DFT results

GW (G₀W₀@HSE06) predicts that Hg-site Cd (CdHg) (site 1 of 2) in Hg$_{6}$BeTe$_{7}$ (space group R3) (1 in every 12 substituted) has a calculated widest gap near the Fermi level of 0.502 eV and a calculated gap between filled and empty levels of 0.502 eV.

DSH gives O-site H (H$_{O}$) (next to 3 V) in V$_{2}$CaO$_{5}$ (space group P2$_{1}$/m) (1 in every 20 substituted) a calculated widest gap near the Fermi level of 2.023 eV, a calculated gap between filled and empty levels of 1.596 eV, a net spin moment of the cell of 1 μB and a largest spin moment on one atom of 1.172 μB.

r2SCAN+D3(BJ)-ATM gives Br-site Te (TeBr) in a sheet of rhodium bromide (1 in every 24 substituted) a calculated widest gap near the Fermi level of 1.044 eV and a calculated gap between filled and empty levels of 1.044 eV.

sX-LDA gives Rb on the K site (site 2 of 2) in K2LaYO4 (space group P2/m) (1-in-8 replacement) a calculated widest gap near the Fermi level of 4.705 eV and a calculated gap between filled and empty levels of 4.705 eV.